Calculated properties

## Ir3PtSn8 in Pm-3m
DFT (PBEsol) results
remark: doubtful
density of states within about 0.4 eV of the Fermi energy: 0.351 states/eV per atom

## ScMn3Pb2 in P-3m1
DFT (PBEsol) results
remark: not the ground state
density of states within about 0.4 eV of the Fermi energy: 0.928 states/eV per atom
near-EF spin polarization: 4.48 %
Hill-averaged shear modulus GH: 31.38 GPa
E_Hill: 84.34 GPa
maximum zone-centre phonon frequency ω_max of the modelled cell: 253.6 1/cm
largest local spin magnetic moment μ_spin: 2.277 Bohr magnetons

## Mg6La4CuAg in Fmm2
r2SCAN meta-GGA results
density of states within about 0.4 eV of the Fermi energy: 0.784 states/eV per atom

## Sn3C3Pb2 in R3m
SCAN+rVV10 results
density of states within about 0.4 eV of the Fermi energy: 0.263 states/eV per atom